Computed values

With r2SCAN+SOC, we obtain for the (001) surface of Pd4Cu3Sn2 in C2/m (15.9 Å film) (remark: doubtful: it includes the strain energy of another functional's geometry) a surface energy of 1.6 J/m2.

With MACE-MPA-0 (machine-learned potential), we obtain for Y2ScGa6 in P6/mmm (remark: doubtful: the cell is unstable against strain in DFT) a bulk modulus of 67 GPa.

With DFT-LDA, we obtain for the Rb₂LiCrBr₆(101̄0) surface in P3̄m1, no. 164 (12.6 Å thin film) a largest spin moment on one atom of 2.888 μB.

Calculations on a substitutional Sb impurity at the Cd site in Ag₂CdSiSSe₃ in Cm, no. 8 (1/4 substitution) with hybrid DFT (HSE06) yield a calculated gap between filled and empty levels of 0.000 eV.

Calculations on Ca₃Bi₃As₂PSe₂S in P1, no. 1 with WC (remark: doubtful: it includes the strain energy of another functional's geometry) yield an energy of mixing from Ca3Bi3As2PS3 and Ca3Bi3As2PSe3 in the Cm structure of 2.587 meV/atom.

Calculations on a neutral Cu-on-In antisite (10-fold site) in CaCu4In8 in C2/m (26-atom cell) with SOGGA yield a density of states within about 0.4 eV of the Fermi level of 0.332 states/eV per atom.

With DFT (r2SCAN), we obtain for a substitutional B impurity at the N site (next to 3 Hf and 3 Zr) in Hf₃Zr₄TiN₈ in R3̄m, no. 166 (1/16 substitution) a density of states within about 0.4 eV of the Fermi level of 0.328 states/eV per atom.

Calculations on HfTi₄C₂N₃ in R3m, no. 160 with DFT (r2SCAN) yield a lattice constant a of 3.069 Å and a lattice constant c of 37.52 Å.

Calculations on Ir₂Co₅ in R3̄m, no. 166 with optB88-vdW yield a density of states within about 0.4 eV of the Fermi level of 1.356 states/eV per atom, a spin polarisation near the Fermi level of -26.28 % and a largest spin moment on one atom of 1.631 μB.

Calculations on a substitutional Cd impurity at the In site (site 2 of 2) in TlIn₄I₅ in C2/m, no. 12 (1/12 substitution) with PET-OMat-S (machine-learned potential) yield a substitution energy of 0.8 eV.

Calculations on a substitutional Ga impurity at the Si site in WTi₂C₂Si in P6₃/mmc, no. 194 (1/8 substitution) with DFT (PBEsol) yield a substitution energy of 0.0 eV.

Calculations on neutral Sn on the S site (site 1 of 5) in Mo₃SnS₅Se₃ in P3m1, no. 156 (36-atom supercell) with rVV10 (remark: doubtful: the moment doesn't fit the electron count, so bands are partly filled on this k-mesh) yield a net spin moment of the cell of 1.006 μB and a largest spin moment on one atom of 0.153 μB.

Calculations on the B₃N₂As(100) surface in I4̄m2, no. 119 (8.5 Å thin film) with LAK (remark: doubtful: it includes the strain energy of another functional's geometry) yield a surface energy of 0.3 J/m2.

Calculations on a film with its surfaces parallel to the (101̄0) planes of Ta₂Fe₃Co (roughly 12 angstroms thick, using the ordered phase's crystallographic axes) with hybrid DFT (HSE06) yield a density of states within about 0.2 eV of the Fermi level of 0.462 states/eV per atom, a spin polarisation near the Fermi level of 19.75 % and a largest spin moment on one atom of 3.171 μB.

With r2SCAN+D3(BJ)-ATM, we obtain for a substitutional Sc impurity at the Ba site in Ba₂LaNbO₆ in C2/m, no. 12 (1/6 substitution) a net spin moment of the cell of 1 μB and a largest spin moment on one atom of 0.212 μB.

With r2SCAN+D3(BJ), we obtain for a substitutional Ba impurity at the Nb site in pyrochlore Ca₂Nb₂O₇ (1/8 substitution) (remark: doubtful: it includes the strain energy of another functional's geometry) a substitution energy of 8.1 eV.